Calculated properties

1. pristine Ta(110), Cl atom (bonded to 4 Ta of the surface) of reacted WCl5 (split into ClW (on Ta) and 4 × Cl (on Ta)), 0.81 nm⁻² coverage: r²SCAN+rVV10 (remark: other products may be lower) shortest bond length Cl-Ta (to the surface) 2.51 Å, longest bond length Cl-Ta (to the surface) 2.93 Å, height above the adsorbate-free surface's top heavy atom 1.9 Å